At the HSE level, the (F_O + v_Si) complex in α-quartz SiO₂ (charge -2, spin 1/2, about C1 symmetry, nucleus: O with 2 Si at 1.61 to 1.65 Å, 2.64 Å from the atom with the most spin) (remark: HSE06, which gave the structure, may spread the hole too far) shows a principal ¹⁷O hyperfine value (smallest in size) of -11.2 MHz, a principal ¹⁷O hyperfine value (middle in size) of -11.4 MHz, a principal ¹⁷O hyperfine value (largest in size) of -18.7 MHz and a core-polarization part of the isotropic ¹⁷O hyperfine coupling of 1.54 MHz.